Calculated properties

Hf₀.₅Zr₀.₅O₂ in the polar orthorhombic Pca2_1 structure with Ga replacing 3.12% and Sc replacing 3.12% of the cations, charge-balanced by vacancies on 1.56% of the O sites, stress-free, one quasi-random Hf15Zr15GaScO63 cell, single domain, axis 1 the long one and 3 along the polarization as counted from fluorite | r2SCAN+rVV10 (remark: not checked against measurements) | elastic constant C11: 365 GPa | elastic constant C22: 394 GPa | elastic constant C33: 393 GPa | elastic constant C23: 131 GPa | elastic constant C13: 111 GPa | elastic constant C12: 146 GPa
rutile SnO₂ [P4₂/mnm, tetragonal], Cd dopant on a Sn site, charge +1, spin 3/2, about C1 symmetry, nucleus: Sn with 6 O at 2.01 to 2.11 Å, 2.11 Å from the atom with the most spin, mean of 2 alike | DD-PBE0 on HSE06 geometries | net spin on the atom (in its Voronoi cell): -0.007 electrons
diamond(100)-(2×1), with one H on each dimer atom, etch step (*C)2(*CH)CH + HF(g) → (*C)2CHF + *CH2 (HF breaking the C-C dimer bond), 1.01 nm² cell | r2SCAN+rVV10 (remark: this method missed its lab check on barriers) | activation barrier (from the adsorbed state): 2.68 eV | transition-state energy (relative to the separated reactants): 2.50 eV | reverse barrier: 1.10 eV
amorphous gallium-zinc oxide (1:2 Ga:Zn), O atom (bonded to 1 Ga and 2 Zn; to 1 Ga and 3 Zn without the defect; 2.75 Å from the defect) at interstitial H (charge -1; as H on metal; nearest metals Zn at 1.6 Å, Zn at 1.8 Å, Ga at 3.2 Å, Ga at 3.4 Å and Zn at 3.5 Å) | HSE06 on r2SCAN geometries (remark: such values missed their lab check; a learned potential made the glass; usually not the lowest form at this charge; includes a lasting rearrangement of the glass) | quadrupole coupling C_Q of ¹⁷O: 5.29 MHz
gas-phase dissociative ionization e⁻ + Fe(chd)(CO)3 → Fe(CO)3 + chd⁺ + 2 e⁻, chd: 1,3-cyclohexadiene | r2SCAN-D4//ωB97X-D3(BJ) (remark: not checked against measurements; the double hybrid and the other functionals disagree) | thermochemical threshold energy at 0 K: 10.46 eV
gas-phase silylation WH2Cp2 + SiHCl3 → WH(SiCl3)Cp2 + H2 | ωB97X-D3(BJ) | W-H distance (reacting bond in the first reactant): 1.70 Å | W-H Mayer bond order (reacting bond in the first reactant): 0.90 | Hirshfeld charge on the W in the first reactant: 0.17 e | H-Si distance (reacting bond in the second reactant): 1.47 Å | H-Si Mayer bond order (reacting bond in the second reactant): 0.94
lutetium-doped HfO₂ in the polar Pca2_1 phase, Lu on 6.25% of cation sites with compensating V_O on 1.56% of O sites, (001) film at +2% biaxial strain, one quasi-random Hf30Lu2O63 cell, single domain, axis 1 the long one and 3 along the polarization as counted from fluorite | LDA (remark: not checked against measurements) | elastic constant C44: 86 GPa | elastic constant C55: 78 GPa | elastic constant C66: 111 GPa
the gas-phase protolysis RhF6 + (CH3)3CNH2 → Rh((CH3)3CNH)F5 + HF | PW6B95-D3(BJ)//ωB97X-D3(BJ) (remark: the same calculation in ωB97M-V missed its lab check on transition metals' reaction enthalpies; a species has a lower, rearranged form; a species is a high-lying quartet, not what would really form) | reaction enthalpy at 298 K: -215.7 kJ/mol